Formula; Symmetry; Method; Bulk modulus B [GPa]; experimental value
hexagonal MgO; #176; r²SCAN; 102; MgO (Fm-3m): bulk modulus = 163 GPa (300 K, adiabatic)
tetragonal BaCa3Te4; #123; GGA-PBEsol; 37; -
orthorhombic BaCaPbBi; #47; HSE; 32; -
orthorhombic HfPtZn; #63; HSE; 167; -
orthorhombic Zn5Se2S2Te; #44; GGA-PBEsol; 66; -
orthorhombic Au3NbSe2Te2; #35; GGA-PBEsol; 34; -
trigonal WMo3N4; #164; GGA-PBEsol; 390; -
monoclinic In3Si2Bi2; #12; GGA-PBEsol; 40; -